Simulation summary

r2SCAN meta-GGA gives RuPd3Co2Si3 [Amm2] a bulk modulus of 186 GPa.
HSE06 hybrid DFT predicts that RuNi3Al4 [P4/mmm, #123] has a bulk modulus of 185 GPa.
DFT (PBEsol) predicts that TaGe2 [Pnma] (on the lattice of MoGe2) has a bulk modulus of 213 GPa.
DFT (PBEsol) gives MgSc2O [R-3m] a bulk modulus of 81 GPa.
r2SCAN meta-GGA predicts that Li2InGaSe4 [I-42m, #121] has a bulk modulus of 17 GPa.
PBEsol+D3(BJ) predicts that MgSnBr6 [P312, #149] has a bulk modulus of 38 GPa.
N12 gives NaAuSe [Cmme, #67] a bulk modulus of 24 GPa.
r2SCAN meta-GGA gives TiBi2ScO6 [R3] (on the lattice of TiBi2FeO6) a bulk modulus of 128 GPa.
PET-OMAD-S (machine-learned potential) predicts that Ag2Cu4Al [Imm2, #44] has a bulk modulus of 130 GPa.
DFT (PBEsol) gives TiFeCoAl [F-43m] a bulk modulus of 207 GPa.
MACE-MPA-0 (machine-learned potential) predicts that Cd4ZnS3Te2 [Cm] has a bulk modulus of 45 GPa.
HSE06 hybrid DFT gives TaWIrCo5 [Amm2, #38] a bulk modulus of 304 GPa.